Simulation summary

ωB97X-D3(BJ) predicts that gaseous SiH2(NSi2H6)⁻ (singlet, anion of: (disilylamido)dihydridosilicon) has a Si-H distance (center to ligand) of 1.542 Å, a Si-N distance (center to ligand) of 1.875 Å, a H-Si-H angle (at the central atom) of 93 degrees and a H-Si-N angle (at the central atom) of 97 degrees. ωB97X-D3(BJ) predicts that the gas-phase reaction of Ru(C6H6) with SiH4 giving the oxidative-addition product RuH(C6H6)(SiH3) has a Si-H distance (reacting bond in the second reactant) of 1.48 Å, a Si-H Mayer bond order (reacting bond in the second reactant) of 0.96 and a Hirshfeld charge on the Si in the second reactant of 0.29 e. B3LYP-D4/C-PCM gives the first transition state in the aqueous oxidation of the Si-H bond of Si(SiH3)(CH3)(OH)-H (a cluster model of silicon with carbon) by H2O2 (3 further explicit waters, etchant at 1 mol/L, multistep oxidation; at this point: Si-O forms and 2 H transfers) a Si-H distance (bond to the leaving group) of 1.490 Å, a magnitude of the imaginary frequency of 551 cm-1, a Si-O distance (forming bond) of 1.928 Å and an angle between the forming bond and the bond to the leaving group of 86 degrees. B3LYP-D4/C-PCM predicts that the second intermediate in the aqueous oxidation of the Si-H bond of SiHF2-H by HO2⁻ (3 further explicit waters, etchant at 1 mol/L, multistep oxidation; at this point: adduct) has a Si-H distance (bond to the leaving group) of 1.474 Å, a Si-O distance (new bond) of 1.920 Å and an angle between the new bond and the bond to the leaving group of 86 degrees.